r2SCAN gives substitutional Lu on the Hf site (Lu_Hf) in polar orthorhombic HfO₂ [Pca2₁] (net spin 1 μB at charge 0 and 0 μB at charge -1) (remark: the same atoms are lower as another defect; the host itself traps this carrier about as well; this method missed its lab check) a (-/0) acceptor level above the valence band of 0.04 eV and a (-/0) acceptor level below the conduction band of 4.90 eV.